| compound | system | method | remark | Si 2p3/2 binding energy (referenced to the vacuum level of the adsorbate-free surface, calibrated to one measured line) [eV] | Si 2p3/2 core-level shift with respect to the substrate line [eV] |
|---|---|---|---|---|---|
| low-cristobalite SiO₂(101) covered with NH₂ at an areal density of 4.9 nm⁻² | surface Si atom (bonded to 3 O, and to O of the adsorbate; 1.5 Å below the adsorbate-free surface's top heavy atom) beside reacted atomic O (turned into H2NO (with NH2 from the slab, on Si)), coverage = 0.61/nm2 | HSE06 ΔSCF on r2SCAN+rVV10 geometries | its lab check passed, but had no case like this; one of several forms of this termination; the surface is metastable, as it has a lower form; other products may be lower | 107.06 | 0.03 |